First-principles data

perovskite LaScO3, +1.6% biaxial strain in the (001) plane; r²SCAN; strain energy per atom 5.591 meV atom⁻¹; average in-plane stress (tensile positive) 4.113 GPa
In6P2As3Sb (space group P-4m2); AK13 (remark: doubtful); mean electronic dielectric constant ε∞ 10.86; orientationally averaged refractive index in the long-wavelength limit 3.295
Sn4SiGe5 (space group R3m); GGA-PBEsol; DOS near EF (about ±0.4 eV) 0.094 states/eV per atom; highest Γ-point phonon frequency of the simulation cell 360.8 cm^-1; mixing energy relative to Sn2Si3 and Sn2Ge3 in the R3m structure 3.049 meV atom⁻¹
PdAlTe4 (space group C2/m); GGA-PBEsol; bulk elastic modulus 60 GPa
CdZn5Se6 (space group P3m1); r²SCAN; low-frequency dielectric constant 9
InAl3N3As (space group Pm), at 4 GPa; GGA-PBEsol (remark: without LO-TO splitting); highest optical phonon frequency at Γ 727 cm^-1
RbTlGe2Cl6 (space group R3); GGA-PBEsol; bulk elastic modulus 9 GPa
FeCoSi2 (space group P4/mmm); mBEEF; DOS near EF (about ±0.2 eV) 0.340 states/eV per atom; average Fermi velocity 4.043 10⁵ m/s; DOS spin polarization near EF 68.81 %; maximum site-projected spin moment 0.638 Bohr magnetons
MgCd2SnO4 (space group R3m); PET-OMat-S (machine-learned potential) (remark: without LO-TO splitting); highest optical phonon frequency at Γ 534 cm^-1
CoNi2Ga (space group P4/mmm); MACE-MPA-0 (machine-learned potential); c44 108.1 GPa; Voigt-Reuss-Hill Poisson ratio ν_VRH 0.306; isotropic aggregate VP 5.500 km/s; aggregate shear-wave velocity VS 2.908 km/s; Debye temperature from elastic constants 428.6 K
TiGaSi (space group Cmcm), at 12 GPa; HISS; mean atomic volume 14 Å^3/atom
MgTi2Rh (space group P4mm), at 6 GPa; GGA-PBEsol (remark: without LO-TO splitting); highest optical phonon frequency at Γ 327 cm^-1
TiAuZn2 (space group P4/mmm); HSE; c13 92.36 GPa; c33 155.2 GPa; c44 66.17 GPa; Voigt-Reuss-Hill Poisson ratio ν_VRH 0.340
Al4Se3S3 (space group Cm); r²SCAN+D3(BJ); crystal density 3.464 g/cm3; mean nearest-neighbor separation 2.319 Å; length of lattice vector a 19.30 Å; unit cell dimension b 3.655 Å; lattice parameter c 6.305 Å; β (conventional cell) 108.1 deg
In4GaAl3Sb8 (space group I-4m2); r²SCAN+D4 (remark: doubtful: it includes the strain energy of another functional's geometry); formation energy from the elements -0.2 eV atom⁻¹
Pb3Zn3TeSe5 (space group Cm); rVV10; reciprocal of the direction-averaged inverse hole effective mass 0.356 m_0; GH 10.94 GPa; modulus of elasticity (Hill average) 28.76 GPa; highest Γ-point phonon frequency of the simulation cell 235.3 cm^-1; mixing energy relative to PbZnSe2 and PbZnTe2 in the R3m structure -0.243 meV atom⁻¹; Voigt-Reuss-Hill Poisson ratio ν_VRH 0.315
MgPt2Al (space group P4/mmm), on the lattice of MgAu2Al; BEEF-vdW; DOS near EF (about ±0.2 eV) 0.451 states/eV per atom; average Fermi velocity 7.266 10⁵ m/s
Cs2OsO2F4 (space group C2/m), +1.2% uniaxial strain along [001]; OFR2; mean atomic volume 18 Å^3/atom
LaSc3InN5 (space group Imm2); GGA-PBEsol; mean atomic volume 13 Å^3/atom
ZnSiN2 (space group R3m), at 6 GPa; CAM-B3LYP; calculated smallest valence-to-conduction band gap at the same k-point 5.561 eV
Cs2AgBiBr6 double perovskite; LDA; mean atomic volume 34 Å^3/atom
RbP3 (space group I4/mcm); GGA-PBEsol (remark: doubtful); low-frequency dielectric constant 8
HZnOF (space group Pnma), +3% shear strain between [100] and [010]; HSE; mean nearest-neighbor separation 1.459 Å; minimum first-shell distance around F 1.881 Å; maximum distance from F to its first-shell neighbors 1.881 Å
BeSe (space group P-3m1); r²SCAN+rVV10; calculated energy gap 3.4 eV; vs experiment: BeSe (F-43m): band gap 4.2 eV
Hg4Se3S (space group Amm2), at 2 GPa; Stillinger-Weber (force field); mean atomic volume 28 Å^3/atom
BaNbAuAs2 (space group I-4m2); rSCAN (remark: doubtful: it includes the strain energy of another functional's geometry); formation energy from the elements -0.7 eV atom⁻¹
MnGaGe (space group P4/nmm), -2.4% uniaxial strain along [100]; GGA-PBEsol; mean atomic volume 14 Å^3/atom
LiCd2GaTe4 (space group I-42m); AM05; mean atomic volume 32 Å^3/atom
BaRuAs (space group P4/nmm), +1% biaxial strain in the (001) plane; PET-OMat-S (machine-learned potential); strain energy per atom 2.136 meV atom⁻¹; average in-plane stress (tensile positive) 1.175 GPa
TiGeO4 (space group I-4m2), on the lattice of TiSnO4; r²SCANh+SOC; calculated smallest valence-to-conduction band gap at the same k-point 3.503 eV
ScInPbCl6 (space group P312), on the lattice of ScInPbBr6; r²SCAN (remark: without LO-TO splitting); highest optical phonon frequency at Γ 250 cm^-1
FeMn4 (space group I4/m); r²SCAN (remark: not the ground state; doubtful); DOS near EF (about ±0.2 eV) 1.442 states/eV per atom; GH 143.6 GPa; modulus of elasticity (Hill average) 373.3 GPa; c11 468.3 GPa; c12 210.7 GPa; c13 253.3 GPa